hexagonal B2Zr [P6/mmm], AlB2-type structure, in shear on (11-22) along [-1-123], other stresses relaxed
functional: r2SCAN
ε_⊥ (normal to the slip plane) at shear strain γ = 21%: 3.1 %
ε_⊥ (normal to the slip plane) at shear strain γ = 24.5%: 4.1 %
ε_⊥ (normal to the slip plane) at shear strain γ = 28%: 5.3 %
ε_⊥ (normal to the slip plane) at shear strain γ = 31.5%: 6.4 %
ε_⊥ (normal to the slip plane) at shear strain γ = 35%: 7.7 %
ε_⊥ (normal to the slip plane) at shear strain γ = 38.5%: 9.2 %

hexagonal OZn [P63mc], wurtzite structure, in shear on (10-10) along [-12-10], other stresses relaxed
functional: r2SCAN
ε_⊥ (normal to the slip plane) at shear strain γ = 1.4%: 0.0 %
ε_⊥ (normal to the slip plane) at shear strain γ = 3.5%: 0.1 %
ε_⊥ (normal to the slip plane) at shear strain γ = 7%: 0.3 %
ε_⊥ (normal to the slip plane) at shear strain γ = 10.5%: 0.7 %
ε_⊥ (normal to the slip plane) at shear strain γ = 14%: 1.1 %
ε_⊥ (normal to the slip plane) at shear strain γ = 17.5%: 1.6 %

cubic C [Fd-3m], in biaxial tension in (111), equal strains in the plane, free along its normal
functional: r2SCAN
ε_⊥ at biaxial strain ε_∥ = 24%: -1.5 %
ε_⊥ at biaxial strain ε_∥ = 26%: -1.6 %

Nb [Im-3m], in shear on (123) along [11-1], other stresses relaxed
functional: r2SCAN
remark: the structure may change to another form before the highest stress
ε_⊥ (normal to the slip plane) at shear strain γ = 17.5%: 4.4 %
ε_⊥ (normal to the slip plane) at shear strain γ = 21%: 4.8 %
ε_⊥ (normal to the slip plane) at shear strain γ = 24.5%: 5.2 %
ε_⊥ (normal to the slip plane) at shear strain γ = 26.2%: 5.3 %

CoSi2 [Fm-3m], fluorite-type structure, in shear on (111) along [-1-12], other stresses relaxed
functional: r2SCAN
ε_⊥ (normal to the slip plane) at shear strain γ = 1.4%: 0.0 %
ε_⊥ (normal to the slip plane) at shear strain γ = 3.5%: -0.1 %
ε_⊥ (normal to the slip plane) at shear strain γ = 7%: -0.4 %
ε_⊥ (normal to the slip plane) at shear strain γ = 10.5%: -0.9 %

cubic InP [F-43m], in shear on (001) along [100], other stresses relaxed
functional: r2SCAN
ε_⊥ (normal to the slip plane) at shear strain γ = 21%: 3.9 %
ε_⊥ (normal to the slip plane) at shear strain γ = 24.5%: 5.1 %
ε_⊥ (normal to the slip plane) at shear strain γ = 28%: 6.4 %
ε_⊥ (normal to the slip plane) at shear strain γ = 29.8%: 7.9 %

rhombohedral LiNbO3 [R3c], LiNbO3-type structure, in shear on (01-12) along [01-1-1], other stresses relaxed
functional: r2SCAN
ε_⊥ (normal to the slip plane) at shear strain γ = 15.8%: 2.3 %
ε_⊥ (normal to the slip plane) at shear strain γ = 16.6%: 2.8 %

tetragonal BaO3Ti [P4mm], tetragonal perovskite structure, in shear on (010) along [001], other stresses relaxed
functional: r2SCAN
remark: in r2SCAN the structure is unstable, or nearly so, even before it's strained
ε_⊥ (normal to the slip plane) at shear strain γ = 12.2%: 8.5 %
ε_⊥ (normal to the slip plane) at shear strain γ = 14%: 10.8 %
ε_⊥ (normal to the slip plane) at shear strain γ = 14.8%: 12.2 %
ε_⊥ (normal to the slip plane) at shear strain γ = 15.8%: 14.0 %
ε_⊥ (normal to the slip plane) at shear strain γ = 17.5%: 18.5 %